Computed values

PBEsol+SOC gives MnOsAl (space group P4/nmm, no. 129) a DOS within ~0.2 eV of E$_{F}$ of 0.884 states/eV per atom. r2SCAN meta-GGA gives Li$_{2}$IrIn (space group F$\bar{4}$3m, no. 216) a DOS within ~0.2 eV of E$_{F}$ of 0.298 states/eV per atom, a Fermi velocity averaged over the Fermi surface of 8.304 10⁵ m/s, an isotropically averaged Drude plasma energy of 6.127 eV and a direction-averaged ρλ of 11.61 10⁻¹⁶ Ω m². HSE06 hybrid DFT predicts that In$_{3}$AlNSb$_{3}$ (space group Amm2, no. 38) has a DOS within ~0.2 eV of E$_{F}$ of 0.147 states/eV per atom. GGA-PBEsol predicts that Ir$_{2}$Cu$_{3}$Al$_{3}$ (space group P$\bar{6}$2m, no. 189) has a DOS within ~0.2 eV of E$_{F}$ of 0.275 states/eV per atom, a Hill-averaged shear modulus G$_{H}$ of 64.15 GPa, an isotropic Young's modulus in the Voigt–Reuss–Hill (VRH) scheme of 170.8 GPa, an elastic stiffness constant C$_{11}$ of 238.8 GPa, an elastic stiffness constant C$_{12}$ of 152.7 GPa and an elastic stiffness constant C$_{13}$ of 105.4 GPa.